Calculated properties

crystal; system; method; remark; result
rearranged form of amorphous HfO2 with F, then modified (O replaced by 2 F: 3.3 per nm²); recoil ejection of HfF from the surface, kick along the outward normal to the group HfF as a whole, which has 1 Hf-O and 5 Hf-F bonds to the surface and whose Hf lies 2.21 Å below the highest atom, 1.19 nm² cell at 0 K; RPBE on r2SCAN geometries; "not checked against measurements; a learned potential made the glass"; ΔE for removal of neutral HfF to infinity (all atoms frozen) 18.87 eV
initially clean Mo(100) with 1.3 Cl atoms added per nm²; recoil ejection of Cl from the surface, T = 0 K, cell area A = 0.79 nm², outward recoil ⊥ surface, outermost Cl bound to 2 substrate Mo atoms; RPBE on r2SCAN geometries; the same calculation in r2SCAN missed its lab check on differences between elements' cohesive energies; neutral Cl removal energy at frozen geometry 4.19 eV
initially clean Cu(111) with 9.1 O atoms added per nm²; recoil ejection of CuO from the surface, kick along the outward normal to the entire CuO group with the ligands it shares with neighbours, 6 Cu–Cu, 1 Cu–O and 2 O–Cu surface bonds, Cu 0.75 Å beneath the top atom, cell area 0.66 nm², 0 K; PBEsol on r2SCAN geometries; the same calculation in r2SCAN missed its lab check on differences between elements' cohesive energies; ΔE for removal of neutral CuO to infinity (all atoms frozen) 7.81 eV
Si0.5Ge0.5(100)-(2×1):H surface (initially one H per dimer atom) with HF added at a coverage of 4.9 nm⁻²; recoil ejection of H from the surface, T = 0 K, cell area A = 1.22 nm², outward recoil ⊥ surface, H bound to 1 surface Ge, height −0.91 Å relative to the topmost atom; PBEsol on r2SCAN geometries; not checked against measurements; neutral H removal energy at frozen geometry 3.45 eV
initially clean W(110) with 4.7 Cl atoms added per nm²; recoil ejection of W from the surface, out-of-plane outward kick to W, surface bonds 10 W-W and 2 W-Cl, 1.83 Å below the highest atom, 0.85 nm² cell, T 0 K; r2SCAN+rVV10 on r2SCAN geometries; "the same calculation in r2SCAN missed its lab check on differences between elements' cohesive energies; the free atom's calculated spin isn't the real one's"; neutral W removal energy at frozen geometry 9.73 eV
bare buckled-dimer Si(100)-p(2×2) + H (8.5 nm⁻²); recoil ejection of H from the surface, PKA: outermost H with 1 H–Si bond to the surface, direction: outward normal, cell: 1.18 nm², temperature: 0 K; HSE06 on r2SCAN geometries; the same calculation in r2SCAN missed its lab check on differences between elements' cohesive energies; neutral H removal energy at frozen geometry 3.49 eV